First-principles data

tetragonal lead scandium tantalate (space group P4/mmm) / DFT-PBE (remark: doubtful) / hole mass (harmonic mean over directions): 0.514 m_e
trigonal Mg4SSeTe2 (space group P3m1) / mBJ / hole mass (harmonic mean over directions): 0.658 m_e
Y9Sc2InN12 (space group C2/m) / DFT-PBE / hole mass (harmonic mean over directions): 0.438 m_e
monoclinic SnSi5Ge6 (space group Pm), +0.8% uniaxial deformation along [100] / DFT (LDA) (remark: doubtful: the gap is so narrow that the bands may be inverted) / hole mass (harmonic mean over directions): 0.121 m_e
rhombohedral NbTaLiNaO6 (space group R3), under uniaxial strain of +1% in the [1-100] direction, other dimensions fixed / RPBE (remark: doubtful) / hole mass (harmonic mean over directions): 3.170 m_e
YScGa4N6 (space group Cm), -0.8% biaxial strain in the (100) plane / DFT (r2SCAN) (remark: doubtful) / hole mass (harmonic mean over directions): 2.529 m_e
cubic KBH4 (space group F-43m), +2% uniaxial strain along [110], other dimensions held / WC / hole mass (harmonic mean over directions): 1.478 m_e / energy relative to the unstrained cell: 0.053 meV/atom / uniaxial stress, positive in tension: 0.535 GPa
trigonal MgPb2Se2Te (space group P-3m1), +0.8% uniaxial deformation along [0001] / DFT-PBEsol / hole mass (harmonic mean over directions): 0.223 m_e / energy relative to the unstrained cell: 0.282 meV/atom / uniaxial stress, positive in tension: 0.423 GPa